{"compound": "reaction C2* → 2 C* on Mo/Si-terminated tetragonal MoSi2(110)", "method": "rev-vdW-DF2", "remark": "not checked against measurements", "reaction energy for separately adsorbed reactants and products [eV]": -0.29}
{"compound": "a-In-Sn-Zn-O (In:Sn:Zn = 3:1:2) containing an H_i defect", "system": "145-atom supercell, sample 6", "method": "HISS + transition-state theory with r2SCAN prefactors", "remark": "a learned potential made the glass; the activation energy is too high, to judge by measurements on In-Ga-Zn oxides", "log10 of the defect diffusivity in cm²/s, charge +1, 100 °C": -17.2, "log10 of the defect diffusivity in cm²/s, charge +1, 200 °C": -13.7, "log10 of the defect diffusivity in cm²/s, charge +1, 300 °C": -11.5, "log10 of the defect diffusivity in cm²/s, charge +1, 400 °C": -9.9}
{"compound": "wurtzite AlN", "space_group": "P63mc", "system": "Ca on Al's site next to Mg on Al's site, charge -1, spin 1/2, about Cs symmetry", "method": "PBEsol on HSE06 geometries", "net spin magnetization summed over all Al sites [electrons]": 0.01, "net spin magnetization summed over all Ca sites [electrons]": 0.05, "net spin magnetization summed over all Mg sites [electrons]": 0.00, "net spin magnetization summed over all N sites [electrons]": 0.94}
{"compound": "gaseous RhI(CO)3", "system": "name: tricarbonyliodorhodium", "method": "G0W0@ωB97X-D3(BJ)//ωB97X-D3(BJ)", "remark": "not checked against measurements", "negative of the energy of occupied level 13 relative to vacuum, counted from the highest, degenerate levels grouped [eV]": 20.0, "negative of the energy of occupied level 14 relative to vacuum, counted from the highest, degenerate levels grouped [eV]": 20.4, "negative of the energy of occupied level 15 relative to vacuum, counted from the highest, degenerate levels grouped [eV]": 36.0}